Calculated properties

1. Y2Au (Pnma), (001) surface, 13.3 Å film: DFT (LDA) average DOS within approximately ±0.2 eV of the Fermi level 1.107 states/eV per atom